Simulation summary

Q: What does PBEsol + non-self-consistent spin-orbit coupling on rescaled r²SCAN geometries give for an unsupported (01-12) film with a thickness of 0.63 nm, made of Al3Pt2 (P-3m1) (9 atomic layers, 300 K, current along [2-1-10]) (remark: not checked against measurements)?
A: The G_ball/W is 4.06 G₀/nm, the ballistic conductance per unit cross-sectional area is 0.496 ×10¹⁵ S/m², the Sharvin conductance per unit area relative to the bulk value is 1.04 and the CRTA conductivity divided by the bulk value at identical τ is 0.695.

Q: What does PBEsol + non-self-consistent spin-orbit coupling on rescaled r²SCAN geometries give for a free-standing 1.12 nm thick (110) film of W (Im-3m) (5 atomic layers, with 7 N atoms/nm² adsorbed in an ordered layer on the top face, 300 K, current along [001]) (remark: not checked against measurements)?
A: The G_ball/W is 11.3 G₀/nm, the ballistic conductance per unit cross-sectional area is 0.787 ×10¹⁵ S/m², the Sharvin conductance per unit area relative to the bulk value is 0.884, the CRTA conductivity divided by the bulk value at identical τ is 0.616 and the G_bal/G_bal,clean along the same crystal direction is 0.701.